Calculated properties

| Crystal | Symmetry | Functional | d ln μ/d ln V of the magnetic moment μ | Bulk modulus B [GPa] |
|---|---|---|---|---|
| rhombohedral Ba₂MgCu₂ | R-3m | r2SCAN+rVV10 | -0.74 | 16.0 |